Computed values

compound & system & method & remark & ΔE, separated reactants → adsorbed products [eV] & E(separated products) − E(separated reactants) [eV] \\
\hline
amorphous Si3N4 with 4.3 NH2 and 4.3 NH per nm² & reaction [C2H3O2]* + Mo(cht)(CO)3 → [C2H3O2]Mo(cht)(CO)2* + CO (Mo(cht)(CO)3 = tricarbonyl(cycloheptatriene)molybdenum) at a full inhibitor layer of acetic acid (bound by AcOH + NH2* → C2H3O2* + NH3; 4.3 per nm²), 1.16 nm² cell & optB88-vdW//r2SCAN+rVV10 & not checked against measurements; its edge-sharing tetrahedra may be unusually reactive; one patch of a glass that a learned potential made; the slab has a lower form & 0.37 & 0.60 \\